Relaxed structures from a DFT study of amorphous Ir36Ta24N40; melt-quenched

They can include metastable forms, forms that only their symmetry keeps from distorting, and reference structures, such as a clean host or a free molecule. Many lattices were held, and may come from another functional. Learned potentials proposed many of the starting structures, and made any amorphous part.

A cell of the glass (50 Ir, 56 N and 34 Ta atoms), relaxed in PBEsol with its volume free:
140
Lattice="12.3794 0 0 0 12.3794 0 0 0 12.3794" pbc="T T T"
Ta 9.359 6.618 0.023
N 8.481 2.717 0.093
Ta 4.265 3.226 0.063
Ta 12.182 11.938 0.428
Ta 5.209 9.625 0.495
N 3.015 4.877 0.569
N 4.88 7.607 0.685
Ir 5.511 0.684 0.823
Ir 9.595 10.928 0.789
N 0.511 3.2 0.855
Ta 6.33 6.121 0.862
Ta 8.169 1.078 1.064
N 5.692 4.247 1.138
N 7.807 7.588 1.117
Ta 3.093 6.718 1.176
Ir 9.354 4.038 1.34
Ta 11.99 8.764 1.301
N 3.873 1.888 1.498
N 1.531 8.025 1.479
N 10.531 7.307 1.559
Ir 7.201 10.786 1.831
N 12.154 0.849 1.913
N 3.879 10.195 1.883
N 0.517 10.569 1.945
Ta 11.57 2.83 2.159
N 10.381 9.739 2.156
N 6.67 1.642 2.277
Ir 11.195 5.668 2.521
Ir 10.167 0.567 2.584
Ta 8.859 8.382 2.603
N 7.037 5.692 2.706
Ta 2.223 9.59 2.751
Ta 6.608 3.765 2.941
N 3.653 6.01 2.898
Ir 0.96 7.081 3.18
Ir 5.389 9.653 3.269
Ta 3.508 1.9 3.363
N 12.223 4.19 3.414
Ir 8.837 5.727 3.427
Ta 6.346 0.126 3.575
Ta 0.193 11.901 3.553
Ir 9.034 2.724 3.675
N 4.836 3.348 3.772
N 7.08 8.578 3.802
Ir 9.999 10.582 3.84
N 1.918 0.621 3.953
Ir 3.663 7.655 3.988
N 4.486 0.406 4.155
N 9.48 7.383 4.422
N 3.697 9.656 4.444
N 1.428 10.606 4.401
Ta 3.782 4.871 4.516
N 2.422 3.198 4.69
Ir 8.809 0.256 4.798
Ir 1.072 4.821 4.821
Ir 7.454 10.343 4.787
Ir 11.188 1.491 4.895
Ta 10.73 4.215 4.953
Ir 12.366 9.32 5.01
Ta 3.148 11.573 5.011
N 6.754 4.081 5.138
N 5.145 6.263 5.062
Ir 11.392 6.765 5.078
Ir 6.935 2.142 5.277
Ta 6.163 7.905 5.457
Ta 1.405 1.757 5.595
N 12.205 3.08 5.699
Ir 1.647 7.207 5.65
Ir 8.361 6.631 5.908
Ta 9.782 8.964 5.861
N 2.548 5.486 6.103
Ir 11.031 11.44 6.077
Ir 8.447 4.034 6.237
Ir 3.5 9.079 6.432
Ir 6.543 12.312 6.415
N 1.37 8.943 6.489
N 2.557 0.212 6.56
Ir 6.002 5.266 6.586
Ir 8.835 1.492 6.994
Ir 5.77 9.957 7.043
Ir 8.681 10.992 7.276
Ir 11.271 2.629 7.407
Ir 10.414 5.315 7.485
N 0.842 1.919 7.611
Ta 0.075 7.757 7.641
N 10.628 8.575 7.655
N 12.173 11.591 7.726
N 5.475 3.725 7.796
Ir 7.703 8.41 7.808
N 5.519 0.481 7.99
Ta 2.621 6.04 8.016
Ta 6.618 2.195 8.095
N 3.526 8.006 8.121
Ta 1.57 12.371 8.219
N 2.724 4.069 8.318
Ir 7.938 5.762 8.35
Ir 10.534 0.288 8.366
Ir 5.463 7.308 8.355
Ir 9.084 3.484 8.795
Ta 11.134 10.181 8.805
N 0.883 6.354 8.885
Ir 9.824 7.425 9.048
Ir 6.655 11.776 9.133
N 0.433 8.983 9.174
N 2.581 10.95 9.195
Ta 1.546 2.847 9.274
Ta 4.405 4.077 9.436
N 4.319 6.002 9.421
N 2.263 1.095 9.729
Ir 8.523 9.938 9.714
Ta 3.338 9.184 9.77
Ir 8.592 1.105 9.906
Ir 11.051 2.175 10.091
Ir 5.953 9.575 10.222
Ir 7.341 7.303 10.305
N 0.089 3.606 10.409
Ta 11.107 5.144 10.4
Ir 1.012 10.389 10.519
Ir 6.171 1.58 10.611
Ta 0.894 7.502 10.67
N 10.572 7.129 10.827
Ir 10.352 11.74 10.812
N 2.914 3.435 10.851
Ta 3.155 12.117 10.916
N 5.745 3.567 10.965
Ta 7.813 3.804 11
Ir 4.782 7.194 11.008
N 2.762 7.645 11.062
N 4.276 10.354 11.224
Ir 10.44 9.128 11.314
N 11.555 0.896 11.376
N 4.42 1.183 11.577
N 7.497 5.759 11.647
Ir 7.423 11.685 11.632
N 0.317 5.924 11.671
N 9.914 4.713 11.845
N 0.04 9.084 11.768
Ta 1.35 4.274 11.985
N 1.61 11.747 11.983
Ir 7.84 9.126 12.181

A cell of the glass (50 Ir, 56 N and 34 Ta atoms), relaxed in PBEsol with its volume free:
140
Lattice="12.2296 0 0 0 12.2296 0 0 0 12.2296" pbc="T T T"
Ta 3.825 2.588 0.004
Ir 6.266 5.439 0.246
N 4.312 6.052 0.16
Ir 6.473 0.451 0.274
Ir 3.806 0.05 0.512
N 0.316 11.391 0.537
N 5.49 3.523 0.62
N 12.137 4.943 0.623
Ta 0.917 3.076 0.729
Ir 8.907 5.916 0.651
Ir 7.214 7.888 0.799
N 3.096 9.383 0.787
N 1.766 7.068 0.871
Ir 8.166 10.488 1.011
Ta 10.681 11.867 0.984
N 2.309 1.501 1.09
Ir 11.922 6.92 1.148
Ir 9.754 8.377 1.132
Ta 4.284 7.792 1.221
Ir 5.545 10.514 1.32
N 10.324 1.565 1.516
Ir 12.216 9.513 1.493
N 7.684 4.585 1.584
Ta 6.879 2.582 1.753
Ir 9.542 3.475 1.864
N 5.86 8.617 2.106
Ir 3.087 10.643 2.413
Ir 5.224 0.635 2.644
Ir 7.709 0.046 2.653
N 0.421 2.759 2.671
Ta 11.778 4.779 2.715
N 1.543 9.44 2.902
Ir 9.917 10.28 2.948
N 1.483 5.188 2.987
Ta 1.578 7.206 2.979
N 3.618 7.292 3.01
Ta 2.054 1.041 3.072
Ta 7.309 5.519 3.364
Ir 11.075 7.964 3.44
Ta 7.291 9.382 3.401
Ta 10.955 1.729 3.499
N 0.226 0.259 3.711
N 3.973 1.773 3.684
N 6.806 3.412 3.76
N 7.513 7.453 3.813
Ir 8.284 2.097 4.139
Ir 1.592 3.535 4.12
N 11.037 5.977 4.162
N 2.672 11.611 4.157
N 5.589 5.403 4.368
Ta 0.841 10.555 4.514
Ta 4.945 3.315 4.621
Ir 9.97 4.136 4.59
N 5.849 10.103 4.634
Ir 9.341 12.033 4.647
Ta 3.919 6.334 4.692
N 3.24 4.464 4.76
Ir 6.534 0.045 4.938
N 8.428 5.412 4.994
N 12.083 8.815 5.046
N 1.735 6.871 5.126
N 8.335 9.442 5.205
Ta 4.078 10.594 5.398
Ir 10.308 9.553 5.515
Ir 0.497 1.318 5.568
Ir 3.168 1.53 5.631
Ta 8.459 7.453 5.661
N 2.345 9.522 5.715
Ta 11.908 6.892 5.761
N 4.688 0.246 5.93
Ir 11.927 3.83 6.002
Ir 10.075 1.927 6.072
Ta 7.484 4.249 6.322
Ir 1.896 5.074 6.27
N 0.793 11.67 6.3
N 5.826 3.062 6.448
N 4.186 7.277 6.409
Ta 6.843 9.984 6.572
N 10.068 6.705 6.699
Ir 11.046 11.787 6.681
N 6.886 7.878 6.769
Ta 2.338 7.972 6.898
Ir 8.318 0.047 6.965
N 8.874 3.185 7.097
N 4.851 10.011 7.109
Ta 5.799 1.206 7.323
Ir 3.989 3.498 7.279
Ir 1.568 2.715 7.485
N 0.311 7.548 7.697
N 7.059 5.426 7.794
Ta 5.452 6.909 7.886
Ir 9.855 9.911 8.059
Ir 0.909 0.088 8.155
Ir 0.154 4.934 8.258
N 4.559 5.086 8.279
Ta 10.542 7.395 8.406
N 4.325 0.376 8.523
Ir 7.733 8.389 8.632
N 2.406 9.196 8.664
Ta 8.472 2.252 8.78
Ir 2.642 5.389 8.763
N 8.768 0.273 8.921
Ir 5.325 9.535 8.944
Ir 3.104 11.005 8.947
Ir 7.493 11.044 9.111
Ta 3.322 1.922 9.216
N 6.497 1.691 9.282
Ta 10.765 12.107 9.414
Ir 0.765 9.869 9.539
N 10.336 2.058 9.591
Ta 12.209 2.505 9.642
Ir 3.483 7.735 9.626
Ta 7.662 5.622 9.67
Ir 0.789 7.156 9.702
N 10.995 9.934 9.695
N 9.621 6.126 9.762
N 0.489 0.605 10.143
N 8.078 3.721 10.055
N 11.916 4.399 10.055
Ir 4.762 5.28 10.248
Ta 5.354 12.078 10.2
N 4.424 3.211 10.392
Ir 6.099 7.522 10.599
Ta 6.467 2.88 10.916
Ir 8.888 7.708 10.916
N 3.276 0.895 10.983
Ir 9.374 10.328 10.96
Ta 11.107 5.773 11.163
Ir 6.761 9.92 11.237
Ir 11.368 8.588 11.302
Ir 4.06 9.883 11.329
Ta 1.613 11.652 11.268
N 10.037 0.066 11.389
Ta 2.484 5.873 11.57
Ta 9.898 2.164 11.734
N 11.938 2.39 11.7
Ir 1.691 8.672 11.77
N 2.438 3.97 12.085
N 7.816 1.995 12.207
N 9.765 4.232 12.177
